First-principles data

We ran DD-r2SCAN on interstitial B in monoclinic HfO2 (P21/c) (in its lowest form at each charge) (remark: not checked against measurements) and found that its relaxation volume in charge state +3 with the Fermi level at the valence band maximum is 4.9 Å³, its ΔV_rel (q = +3, E_F = E_C) is 8.6 Å³, its ∂E^f/∂ε_biax, (001) plane, tensile ε > 0, q = +3, E_F = VBM is -5 meV/% and its rate of change of formation energy with axial tensile strain, stress applied along [100] only, charge +3, electron chemical potential at the valence band maximum is 100 meV/%.

We ran DFT (r2SCAN) on interstitial Mn in diamond cubic Si (Fd-3m) (in the lowest form on its migration path) (remark: this method missed its lab check) and found that its relaxation volume in charge state +1 with the Fermi level at the valence band maximum is 5.7 Å³ and its ΔV_rel (q = +1, E_F = E_C) is 2.8 Å³.

When the tungsten interstitial in 4H-carborundum (P6_3mc) (lowest-energy structure taken separately for each charge) is calculated with DD-r2SCAN (remark: not checked against measurements), the relaxation volume in charge state +1 with the Fermi level at the valence band maximum is 15.3 Å³, the ΔV_rel (q = +1, E_F = E_C) is 15.8 Å³, the ∂E^f/∂ε_biax, (001) plane, tensile ε > 0, q = +1, E_F = VBM is -550 meV/% and the rate of change of formation energy with axial tensile strain, stress applied along [100] only, charge +1, electron chemical potential at the valence band maximum is -219 meV/%.